{"compound": "rhombohedral TaNbCN", "space_group": "R3m", "system": "neutral nitrogen-site vacancy, relative to the pure elements, supercell of 28 atoms", "method": "DFT-PBE", "ΔE_f [eV]": 1.25}
{"compound": "trigonal InAl2As2P", "space_group": "P3m1", "system": "neutral phosphorus-on-arsenic antisite (next to 4 Al), relative to the pure elements, supercell of 54 atoms", "method": "DFT-r2SCAN", "ΔE_f [eV]": -0.14}
{"compound": "cubic neodymium hexaboride (NdB6)", "space_group": "Pm-3m", "system": "neutral boron-site vacancy, supercell size: 28 atoms, chemical potential limit: B-rich", "method": "DFT-PBEsol", "remark": "doubtful: the run may have ended in a false, metastable or unconverged electronic or spin state", "ΔE_f [eV]": 2.76}
{"compound": "laitakarite (Bi4Se3)", "system": "neutral bismuth-site vacancy (next to 3 Bi and 3 Se), (0001) biaxial strain ε = +0.8%, 28-atom cell, Bi-rich limit", "method": "PET-MAD-S 1.6+D3(BJ) (machine-learned potential)", "ΔE_f [eV]": 1.51}
{"compound": "tetragonal In3P2As", "space_group": "I-4m2", "system": "neutral indium-site vacancy (next to 4 P), relative to the pure elements, supercell of 30 atoms", "method": "PW91", "remark": "doubtful: it includes the strain energy of another functional's geometry", "ΔE_f [eV]": 3.70}
{"compound": "KPt2Se3", "space_group": "R-3m", "system": "neutral Se vacancy, 24-atom cell, from the pure elements", "method": "WC", "remark": "doubtful: it includes the strain energy of another functional's geometry", "ΔE_f [eV]": 2.67}
{"compound": "rhombohedral cesium triiodogermanate (CsGeI3)", "space_group": "R3m", "system": "neutral germanium-site vacancy, relative to the pure elements, supercell of 45 atoms", "method": "DFT-r2SCAN", "ΔE_f [eV]": 1.17}
{"compound": "Li2ReCl6", "system": "neutral lithium-site vacancy in a sheet, relative to the pure elements, supercell of 36 atoms", "method": "PET-OMat-S (machine-learned potential)", "ΔE_f [eV]": 3.04}
{"compound": "Fe2AlB2 MAB phase", "system": "neutral aluminum-site vacancy, relative to the pure elements, supercell of 25 atoms", "method": "DFT-PBE", "ΔE_f [eV]": 2.33}
{"compound": "trigonal In2GaPAs2", "space_group": "P3m1", "system": "neutral gallium-on-arsenic antisite (next to 3 Ga and 1 In), relative to the pure elements, supercell of 24 atoms", "method": "PET-OMat-S (machine-learned potential)", "ΔE_f [eV]": 1.67}
{"compound": "tetragonal Ta2NbC3", "space_group": "I4/mmm", "system": "neutral carbon-site vacancy (next to 1 Nb and 5 Ta), relative to the pure elements, supercell of 30 atoms", "method": "DFT-PBE", "ΔE_f [eV]": 0.57}
{"compound": "orthorhombic BaPbTi2O6", "space_group": "Pmm2", "system": "neutral hydrogen interstitial, relative to the pure elements, supercell of 30 atoms", "method": "DFT-PBE", "remark": "doubtful: it includes the strain energy of another functional's geometry", "ΔE_f [eV]": 1.00}
{"compound": "CuAl4", "space_group": "Immm", "system": "neutral Cu vacancy, 35-atom cell, Al-rich", "method": "optB88-vdW", "remark": "doubtful: it includes the strain energy of another functional's geometry", "ΔE_f [eV]": 0.42}
{"compound": "tetragonal Li2Mg3As2S", "space_group": "P4/mmm", "system": "neutral magnesium-site vacancy (6-fold site), relative to the pure elements, supercell of 32 atoms", "method": "PET-OMat-S (machine-learned potential)", "ΔE_f [eV]": 2.08}
{"compound": "monoclinic GeSiN2O", "space_group": "Cm", "system": "neutral silicon-on-germanium antisite, relative to the pure elements, supercell of 30 atoms", "method": "DFT-PBEsol", "ΔE_f [eV]": -2.72}
{"compound": "HfZr4Se10", "space_group": "R-3m", "system": "neutral Se vacancy (site 3 of 5), 45-atom cell, from the pure elements", "method": "DFT-r2SCAN", "remark": "doubtful: it includes the strain energy of another functional's geometry", "ΔE_f [eV]": 0.06}